Calculated properties

compound & symmetry & case & method & remark & energy of substitution [eV] \\
\hline
MoAl$_5$ & R$\bar{3}$c, rhombohedral & substitutional silicon on the aluminum site (next to 9 Al and 3 Mo), site fraction 1/40 & r2SCAN+SOC & doubtful: it includes the strain energy of another functional's geometry & 0.75 \\
Cd$_2$SnS$_2$Se & P3m1, trigonal & substitutional arsenic on the selenium site, site fraction 1/4 & r2SCAN & - & 1.14 \\
B2 VRu & Pm-3m & Re substituting for V, 1 in 16 & rev-vdW-DF2 & doubtful: it includes the strain energy of another functional's geometry & 0.89 \\
ordered Sn$_{0.25}$Ge$_{0.75}$ & P$\bar{1}$, triclinic & substitutional phosphorus on the tin site (next to 2 Ge and 2 Sn), site fraction 1/8 & BEEF-vdW & doubtful: it includes the strain energy of another functional's geometry & 0.01 \\
MgSiO$_3$ ilmenite & - & substitutional rhodium on the magnesium site, site fraction 1/14 & BLYP & doubtful: it includes the strain energy of another functional's geometry & 6.62 \\
MgNiP & P4/nmm, tetragonal & substitutional calcium on the magnesium site, site fraction 1/16 & r2SCAN+rVV10 & - & -0.51 \\
Sc$_2$GeSe$_4$ & R3m, rhombohedral & substitutional bromine on the selenium site (site 1 of 4), site fraction 1/16 & rVV10 & - & -0.44 \\
Sc5SiS4 & I4/m & Al substituting for Si, 1 in 4 & HSE06 & doubtful: it includes the strain energy of another functional's geometry & 1.72 \\
CaZn2Si2 & I4/mmm & As substituting for Si, 1 in 10 & r2SCAN & - & -0.05 \\
Cs$_2$InF$_5$ & P4/mmm, tetragonal & substitutional strontium on the cesium site, site fraction 1/8 & r2SCAN+D4 & - & 0.07 \\
BaAu2Sn & R-3m & Cu substituting for Au, 1 in 16 & PBEsol & - & 0.61 \\
Fe$_2$Co$_3$ & I4/mmm, tetragonal & substitutional copper on the cobalt site (8-fold site), site fraction 1/15 & HSE06 & doubtful: it includes the strain energy of another functional's geometry & 1.32 \\